[HSE06+D3(BJ)] C2H6Cl2SO (#4), pressurized to 2 GPa: theoretical Eg (direct) = 3.724 eV
[r²SCAN] BaAl2Ga2O7 (#176), pressurized to 3 GPa: theoretical Eg (direct) = 4.874 eV
[HSE] Sc2SnGeO5 (#156): theoretical Eg (direct) = 0.477 eV
[r²SCANh] Ag2SnSiTe4 (#1), +4.5% [010] uniaxial strain, lateral dimensions fixed: theoretical Eg (direct) = 0.912 eV